At the r²SCAN on HSE06 geometries level, N on O's site next to Na on Mg's site in MgO in Fm-3m (charge -1, spin 1/2, about C4v symmetry, nucleus: Mg with 5 O at 2.09 to 2.14 Å and 1 N at 2.12 Å, 2.12 Å from the atom with the most spin, mean of 4 alike) shows a magnesium-25 quadrupole coupling constant eQV_zz/h of -5.71 MHz and a net unpaired spin inside the atomic Voronoi polyhedron of -0.003 electrons.
According to DD-PBE0 on HSE06 geometries, a Mg–Ti defect pair (Mg$_{Hf}$–Ti$_{Hf}$) in HZO (HfZrO$_4$) in No. 7 (polar orthorhombic phase, Hf and Zr in alternate (001) planes, charge -1, spin 1/2, about C1 symmetry, nucleus: Mg with 6 O at 2.08 to 2.34 Å, part of the defect, 2.1 Å from the atom with the most spin) (remark: this charge is never the stable one) has a magnesium-25 quadrupole coupling constant eQV_zz/h of 4.62 MHz and a net unpaired spin inside the atomic Voronoi polyhedron of -0.004 electrons.
According to HSE06, Cu on Zn's site next to Mg on Zn's site in wurtzite ZnO in P63mc (charge +1, spin 1, about C1 symmetry, nucleus: Mg with 4 O at 1.95 to 1.97 Å, part of the defect, 3.29 Å from the atom with the most spin) has a magnesium-25 quadrupole coupling constant eQV_zz/h of 2.96 MHz, a η of 0.63 and a net unpaired spin inside the atomic Voronoi polyhedron of -0.001 electrons.
At the r²SCAN on HSE06 geometries level, Al on Ga's site next to Mg on Ga's site in beta-Ga2O3 in C2/m (charge +1, spin 1, on the Ga site with 6 O at a mean 2.00 Å and the Ga site with 6 O at a mean 2.00 Å, about C1 symmetry, nucleus: Mg with 6 O at 1.96 to 2.16 Å, part of the defect, 2.14 Å from the atom with the most spin) shows a magnesium-25 quadrupole coupling constant eQV_zz/h of -9.47 MHz and a net unpaired spin inside the atomic Voronoi polyhedron of -0.008 electrons.
At the r²SCAN on HSE06 geometries level, a Mg–Mg defect pair (Mg$_{Al}$–Mg$_{Al}$) in sapphire (alumina) (charge +1, spin 3/2, about C1 symmetry, nucleus: Mg with 6 O at 1.94 to 2.18 Å, part of the defect, 1.99 Å from the atom with the most spin) (remark: the ground state is unsure) shows a magnesium-25 quadrupole coupling constant eQV_zz/h of 9.76 MHz and a net unpaired spin inside the atomic Voronoi polyhedron of 0.002 electrons.
According to PBEsol on HSE06 geometries, Mg on C's site next to S on C's site in C in Fd-3m (charge +1, spin 1/2, about C3v symmetry, nucleus: Mg with 9 C at 1.82 to 2.24 Å and 1 S at 2.16 Å, part of the defect, 1.82 Å from the atom with the most spin) has a magnesium-25 quadrupole coupling constant eQV_zz/h of 24.1 MHz and a net unpaired spin inside the atomic Voronoi polyhedron of 0.053 electrons.
According to r²SCAN on HSE06 geometries, a Mg–Mg defect pair (Mg$_{Al}$–Mg$_{Al}$) in aluminum nitride (AlN) (charge +1, spin 3/2, about C1 symmetry, nucleus: Mg with 4 N at 1.97 to 2.13 Å, part of the defect, 2.05 Å from the atom with the most spin) has a magnesium-25 quadrupole coupling constant eQV_zz/h of -12.6 MHz and a net unpaired spin inside the atomic Voronoi polyhedron of 0.037 electrons.
At the r²SCAN on HSE06 geometries level, a B–Mg defect pair (B$_{N}$–Mg$_{B}$) in h-boron nitride (at the measured lattice, charge +2, spin 1/2, about Cs symmetry, nucleus: Mg with 3 N at 2.15 to 2.18 Å and 1 B at 2.28 Å, part of the defect, 2.28 Å from the atom with the most spin) (remark: the sign means little, as η is near 1) shows a magnesium-25 quadrupole coupling constant eQV_zz/h of 11.5 MHz.